Q: What does rev-vdW-DF2//r2SCAN+rVV10 give for the reaction 1/2 Cl2(g) → Cl(surface) on O-precovered W(110) (θ_O = 0.5 ML, 2×1, threefold hollows) after Cl adsorption to a coverage of 10.6 nm⁻² (A = 1.13 nm² per surface cell) (remark: r2SCAN+rVV10 missed its lab check; a rebuilt layer, which a real surface needn't reach)?
A: The ΔE_r averaged over coverage from 0 to this value is -1.57 eV and the average ΔE of reaction over the coverage range from 7.1 per nm² to the present coverage is -0.83 eV.

Q: What does rev-vdW-DF2//r2SCAN+rVV10 give for the reaction 1/2 Cl2(g) → Cl(surface) on initially clean GaAs(110) after adsorption of 3.0 Cl atoms per nm² (A = 1.35 nm² per surface cell) (remark: r2SCAN+rVV10 missed its lab check on metals; a rebuilt layer, which a real surface needn't reach)?
A: The ΔE_r averaged over coverage from 0 to this value is -1.86 eV and the average ΔE of reaction over the coverage range from 1.5 per nm² to the present coverage is -2.16 eV.